DFT results

Within ωB97X-D3(BJ), the transition state of the gas-phase ligand exchange Ru(dmpd)2 + AlCl3 → Ru(dmpd)Cl + Al(dmpd)Cl2 (singlet path, step 1 of 2; dmpd: 2,4-dimethylpentadienyl) is found to have a distance between the Ru and C atoms whose bond is broken in the reaction of 2.18 Å, a Mayer bond index of the Ru-C bond that the reaction cleaves of 2.04, a distance between the Al and Cl atoms whose bond is broken in the reaction of 2.15 Å, a Mayer bond index of the Al-Cl bond that the reaction cleaves of 0.98, a Ru–Cl distance (bond formed in the reaction) of 3.41 Å and a bond order (Mayer) of the Ru–Cl bond formed on going from reactants to products of 0.10. the reactant complex of the gas-phase reaction Ru(C2H5)Cp(CO)2 + Si(CH3)(OSiH3)3 → Ru(CH3)Cp(CO)2 + Si(OSiH3)3(CH2CH3) (singlet; second reactant: a molecular model of a methyl; surface modeled: a low-k organosilicate) was studied in ωB97X-D3(BJ), where its distance between the Ru and C atoms whose bond is broken in the reaction equals 2.13 Å, its Mayer bond index of the Ru-C bond that the reaction cleaves equals 0.89, its distance between the Si and C atoms whose bond is broken in the reaction equals 1.84 Å, its Mayer bond index of the Si-C bond that the reaction cleaves equals 1.23, its Ru–C distance (bond formed in the reaction) equals 4.83 Å and its bond order (Mayer) of the Ru–C bond formed on going from reactants to products equals 0.00. Within ωB97X-D3(BJ), the gas-phase protolysis RuCp2 + CH3SH → Ru(CH3S)Cp + CpH is found to have a length of the first reactant's ruthenium–carbon bond undergoing reaction of 2.17 Å, a Mayer bond index for the Ru-C bond that reacts in the first reactant of 2.44, a Hirshfeld atomic charge on ruthenium in reactant 1 of 0.30 e, a separation between the H and S atoms of the second reactant's reacting bond of 1.34 Å and a Mayer bond order in reactant 2 of the H–S bond involved in the reaction of 0.98. Within ωB97X-D3(BJ), the gas-phase ligand exchange Ru(EtCp)(dmpd) + AlCl3 → Ru(dmpd)Cl + Al(EtCp)Cl2 (dmpd: 2,4-dimethylpentadienyl) is found to have a length of the first reactant's ruthenium–carbon bond undergoing reaction of 2.18 Å, a Mayer bond index for the Ru-C bond that reacts in the first reactant of 2.23, a Hirshfeld atomic charge on ruthenium in reactant 1 of 0.34 e, a separation between the Al and Cl atoms of the second reactant's reacting bond of 2.07 Å, a Mayer bond order in reactant 2 of the Al–Cl bond involved in the reaction of 1.27 and an Al Hirshfeld charge (reactant 2) of 0.54 e.